DFT results

Within DFT-r2SCAN, AlRh (space group No. 221) (stretched along [100], otherwise unconstrained) (remark: past the first instability in r2SCAN) is found to have a bond length d of the most stretched Rh–Rh pair at a tensile strain of 42.5% of 4.241 Å, a bond length d of the most stretched Rh–Rh pair at a tensile strain of 45% of 4.316 Å, a bond length d of the most stretched Rh–Rh pair at a tensile strain of 47.5% of 4.390 Å, a bond length d of the most stretched Rh–Rh pair at a tensile strain of 50% of 4.465 Å, a bond length d of the most stretched Rh–Rh pair at a tensile strain of 52.5% of 4.539 Å and a bond length d of the most stretched Rh–Rh pair at a tensile strain of 55% of 4.614 Å.